{"compound": "Sb2S2Te", "space_group": "I41md", "method": "PBEsol", "direction-averaged hole mass m_h (harmonic mean) [mₑ]": 0.522}